Calculated properties

Crystal  System  Functional  Remark  Result
free-standing (010) slab of polar orthorhombic (Pca21) ZrO₂ with 8 cation layers  polar axis along c, clean surfaces  r²SCAN+rVV10  not checked against measurements  effective coordination number in cation layer 1 (counted from the surface, mean of both faces) 5.4; effective coordination number in cation layer 2 (counted from the surface, mean of both faces) 6.8; effective coordination number in cation layer 3 (counted from the surface, mean of both faces) 6.8; effective coordination number in cation layer 4 (counted from the surface, mean of both faces) 6.8
freestanding (110)-oriented monoclinic Hf₀.₅Zr₀.₅O₂ (P21/c) thin film with a thickness of 10 cation layers  alternating Hf and Zr planes, bare surfaces  r²SCAN+rVV10  not checked against measurements  effective coordination number in cation layer 1 (counted from the face with the higher vacuum level) 5.3; effective coordination number in cation layer 2 (counted from the face with the higher vacuum level) 6.5; effective coordination number in cation layer 3 (counted from the face with the higher vacuum level) 6.7; effective coordination number in cation layer 4 (counted from the face with the higher vacuum level) 6.7; effective coordination number in cation layer 5 (counted from the face with the higher vacuum level) 6.8; effective coordination number in cation layer 6 (counted from the face with the higher vacuum level) 6.7